DFT results

crystal & space group & theory & result \\
\hline
Sc$_{2}$Co$_{3}$Ga$_{5}$ & Ibam & r2SCAN & electrons per atom (filled shells, Sc 3d) 1.8; band centre from the Fermi level (filled shells, Sc 3d) -2.03 eV; electrons per atom (filled shells, Co 3d) 8.0; band centre from the Fermi level (filled shells, Co 3d) -1.68 eV; electrons per atom (filled shells, Ga 4s) 1.1; band centre from the Fermi level (filled shells, Ga 4s) -6.73 eV \\
CaCoN & P4/mmm & r2SCAN & largest spin moment within a sphere 1.36 μB \\